DFT results

crystal & case & method & remark & result \\
\hline
β-Si3N4(0001) with 6.0 OH and 6.0 NH per nm² & reaction N-H* + HfCl4 → N-HfCl3* + HCl, 1.50 nm² cell & ωB97M-V//r2SCAN+rVV10 & r2SCAN+rVV10 missed its lab check on barriers; a higher saddle may lie on the way; a lower path may exist; other bonds change too; the slab has a lower form & transition-state energy relative to the separated reactants 1.02 eV \\
clean (0001) surface of ruthenium & reaction Hf(MeCp)2Me(OMe) → C14H19HfO* + H* (by C-H scission; Hf(MeCp)2Me(OMe) = methoxo(methyl)bis(methylcyclopentadienyl)hafnium) at a full inhibitor layer of butanal (bound by butanal → C4H7O* + ½ H2; 3.8 per nm²), less one molecule per cell,, 1.57 nm² cell & r2SCAN+rVV10 & not checked against measurements & transition-state energy relative to the separated reactants -0.06 eV; energy barrier with respect to the adsorbed state 1.13 eV; increase in TS energy caused by the inhibitor, relative to the uninhibited surface, each at its best site 2.27 eV; reaction energy with the products still adsorbed, referenced to the separated reactants -0.63 eV \\
amorphous HfO2 with 6.7 OH per nm² & reaction [CH3S]* + HfCp(NMe2)3 → NMe2* + [CH3S]Hf(C5H5)(NMe2)2 (HfCp(NMe2)3 = (cyclopentadienyl)tris(dimethylamido)hafnium) at a full inhibitor layer of methanethiol (bound by MeSH + OH* → CH3S* + H2O; 3.3 per nm²), 1.19 nm² cell & optB88-vdW//r2SCAN+rVV10 & not checked against measurements; from a constrained structure, not a true saddle; one patch of a glass that a learned potential made; the true top may be higher & transition-state energy relative to the separated reactants -0.56 eV; energy barrier with respect to the adsorbed state 0.70 eV \\
clean (110) surface of molybdenum & reaction Mo(CO)6 → Mo(CO)5* + CO* at a full inhibitor layer of 2,2,6,6-tetramethyl-3,5-heptanedione (enol) (bound by Hthd → C11H19O2* + ½ H2; 1.3 per nm²), less one molecule per cell,, 1.54 nm² cell & rev-vdW-DF2//r2SCAN+rVV10 & not checked against measurements; from a constrained structure, not a true saddle & transition-state energy relative to the separated reactants -4.69 eV; energy barrier with respect to the adsorbed state 0.05 eV; increase in TS energy caused by the inhibitor, relative to the uninhibited surface, each at its best site -0.07 eV \\
amorphous WO3 with an OH density of 4.1 nm⁻², as a model of native W oxide & reaction [C4H9O3P]H* + Ru(EtCp)2 → [C4H9O3P]Ru(EtCp)* + EtCpH (Ru(EtCp)2 = bis(ethylcyclopentadienyl)ruthenium) at a full inhibitor layer of butylphosphonic acid (bound by BuPO3H2 + OH* → PC4H10O3* + H2O; 1.4 per nm²), 1.46 nm² cell & optB88-vdW//r2SCAN+rVV10 & not checked against measurements; may be too low, as electrons probably enter the slab's coarsely sampled conduction band; one patch of a glass that a learned potential made & transition-state energy relative to the separated reactants 1.09 eV; reaction energy with the products still adsorbed, referenced to the separated reactants 0.20 eV; ΔE, separated reactants → separated products 1.39 eV \\
a-SiO2 with an OH site density of 4.1 sites/nm² & reaction O-H* + Ru(EtCp)2 → O-Ru(EtCp)* + EtCpH (Ru(EtCp)2 = bis(ethylcyclopentadienyl)ruthenium) at a full inhibitor layer of butyl(dimethylamino)dimethylsilane (bound by SiMe2(nBu)(NMe2) + H* → SiC6H15* + C2H7N; 2.1 per nm²), less one molecule per cell,, 1.45 nm² cell & ωB97M-V//r2SCAN+rVV10 & not checked against measurements; an unconfirmed saddle; one patch of a glass that a learned potential made; the slab has a lower form & transition-state energy relative to the separated reactants 1.10 eV; energy barrier with respect to the adsorbed state 2.34 eV \\
bare W(110) & reaction Mo(PhEt)2 → C16H19Mo* + H* (by C-H scission; Mo(PhEt)2 = bis(ethylbenzene)molybdenum) at a full inhibitor layer of ethanol (bound by EtOH → C2H5O* + ½ H2; 6.7 per nm²), 1.48 nm² cell & rev-vdW-DF2//r2SCAN+rVV10 & not checked against measurements; an unconfirmed saddle & transition-state energy relative to the separated reactants 2.01 eV; energy barrier with respect to the adsorbed state 2.64 eV; increase in TS energy caused by the inhibitor, relative to the uninhibited surface, each at its best site 5.26 eV \\
clean (111) surface of platinum & reaction HfCl4 → HfCl3* + Cl* at a full inhibitor layer of ethanol (bound by EtOH → C2H5O* + ½ H2; 4.2 per nm²), less one molecule per cell,, 1.67 nm² cell & optB88-vdW//r2SCAN+rVV10 & not checked against measurements; a lower path may exist; from a constrained structure, not a true saddle; the inhibitors move aside, over an unknown barrier & transition-state energy relative to the separated reactants -0.83 eV; energy barrier with respect to the adsorbed state 0.79 eV; increase in TS energy caused by the inhibitor, relative to the uninhibited surface, each at its best site 0.40 eV \\
TiN(100) (clean surface) & reaction Mo(cht)(CO)3 → C10H7MoO3* + H* (by C-H scission, on the surface's metal atoms; Mo(cht)(CO)3 = tricarbonyl(cycloheptatriene)molybdenum) at a full inhibitor layer of butylphosphonic acid (bound by BuPO3H2 → PC4H10O3* + ½ H2; 5.6 per nm²), 1.78 nm² cell & optB88-vdW//r2SCAN+rVV10 & not checked against measurements; a surface atom is drawn up, over an unknown barrier; from a constrained structure, not a true saddle; its electronic state is in doubt & transition-state energy relative to the separated reactants 9.32 eV; energy barrier with respect to the adsorbed state 9.89 eV; increase in TS energy caused by the inhibitor, relative to the uninhibited surface, each at its best site 9.77 eV \\
hydroxylated m-ZrO2(-111) with 4.5 × 10¹⁴ bridging OH/cm² & reaction O-H* + Hf(NMe2)4 → O-Hf(NMe2)3* + HNMe2 (Hf(NMe2)4 = tetrakis(dimethylamido)hafnium) at a full inhibitor layer of bis(dimethylamino)dimethylsilane (bound by SiMe2(NMe2)2 + H* → SiC4H12N* + C2H7N; 2.3 per nm²), less one molecule per cell,, 1.33 nm² cell & optB88-vdW//r2SCAN+rVV10 & not checked against measurements & transition-state energy relative to the separated reactants -1.46 eV; energy barrier with respect to the adsorbed state 0.50 eV; increase in TS energy caused by the inhibitor, relative to the uninhibited surface, each at its best site 0.76 eV; reaction energy with the products still adsorbed, referenced to the separated reactants -1.99 eV; ΔE, separated reactants → separated products -2.43 eV \\
a-Al2O3 with an OH site density of 7.2 sites/nm² & reaction [C5H9O2]* + Mo(CO)6 → [C5H9O2]Mo(CO)5* + CO at a full inhibitor layer of pivalic acid (bound by tBuCOOH + OH* → C5H9O2* + H2O; 3.6 per nm²), 1.11 nm² cell & r2SCAN+rVV10 & not checked against measurements; one patch of a glass that a learned potential made; the slab has a lower form & transition-state energy relative to the separated reactants 1.41 eV; energy barrier with respect to the adsorbed state 1.78 eV; reaction energy with the products still adsorbed, referenced to the separated reactants 1.00 eV; ΔE, separated reactants → separated products 1.16 eV \\
non-crystalline silicon oxycarbide containing 9 atom % C but no H (simulation cell Si42C10O64) & reaction Si-O + NH3 → Si-NH2 + H-O of one molecule with one Si-O bond, at one 1.67 Å bond picked for a low transition state, with the attacked Si bonded to 4 O, and the leaving O to 2 Si at an angle of 158° to the bond & r2SCAN+rVV10 & barely checked against measurements; the glass is a bond-switching model; probably about 0.2 eV too low, to judge by coupled cluster on molecules & E(TS) − E(free molecule) − E(empty glass) -0.41 eV \\
amorphous CaMgSi2O6 & reaction Ca-O + H2O → Ca-OH + H-O of one molecule with one Ca-O bond, lowest found in a search over such bonds & PBE0-D3(BJ) on r2SCAN+rVV10 geometries & barely checked against measurements; a learned potential made the glass; probably about 0.2 eV too low, to judge by coupled cluster on molecules; the search is unsure in glasses with a metal; the molecule may have easier ways to react & E(TS) − E(free molecule) − E(empty glass) -0.47 eV \\
TiSi2O6 with an amorphous structure & reaction Ti-O + H2O → Ti-OH + H-O of one molecule with one Ti-O bond, at one 1.81 Å bond picked as typical, with the attacked Ti bonded to 4 O, and the leaving O to 1 Si and 1 Ti at an angle of 155° to the bond & rev-vdW-DF2 on r2SCAN+rVV10 geometries & barely checked against measurements; a learned potential made the glass; probably about 0.2 eV too low, to judge by coupled cluster on molecules; the search is unsure in glasses with a metal; the attacked bond doesn't fully break & E(TS) − E(free molecule) − E(empty glass) 0.38 eV \\
amorphous TiO2 with 4.1 OH per nm² & reaction O-H* + MoCl5 → O-MoCl4* + HCl at a full inhibitor layer of butylphosphonic acid (bound by BuPO3H2 + OH* → PC4H10O3* + H2O; 3.4 per nm²), 1.46 nm² cell & optB88-vdW//r2SCAN+rVV10 & not checked against measurements; from a constrained structure, not a true saddle; one patch of a glass that a learned potential made & transition-state energy relative to the separated reactants 1.92 eV; energy barrier with respect to the adsorbed state 2.88 eV; increase in TS energy caused by the inhibitor, relative to the uninhibited surface, each at its best site 2.81 eV \\
bare (001) face of TiSi2 in the C54 structure (Strukturbericht notation) & reaction HfCl4 → HfCl3* + Cl* at a full inhibitor layer of (dimethylamino)trimethylsilane (bound by SiMe3(NMe2) → SiC3H9* + C2H6N*; 1.3 per nm²), 1.57 nm² cell & optB88-vdW//r2SCAN+rVV10 & not checked against measurements; the inhibitors move aside, over an unknown barrier; the slab has a lower form; the top may be a constrained point on the way into the layer & transition-state energy relative to the separated reactants -0.39 eV; increase in TS energy caused by the inhibitor, relative to the uninhibited surface, each at its best site 2.82 eV \\
hydroxylated (0001) surface of wurtzite ZnO with 5.6 bridging OH groups per nm² & reaction HfCl4 → HfCl3* + Cl*, 1.08 nm² cell & ωB97M-V//r2SCAN+rVV10 & r2SCAN+rVV10 missed its lab check on barriers; the polar slab has an unscreened field & transition-state energy relative to the separated reactants -3.50 eV \\
clean (111) surface of copper & reaction HfI4 → HfI4* (between the inhibitors) at a full inhibitor layer of acetylacetone (enol) (bound by Hacac → C5H7O2* + ½ H2; 2.7 per nm²), 1.48 nm² cell & r2SCAN+rVV10 & not checked against measurements; the inhibitors move aside, over an unknown barrier; the top may be a constrained point on the way into the layer & transition-state energy relative to the separated reactants -0.34 eV; energy barrier with respect to the adsorbed state 0.17 eV \\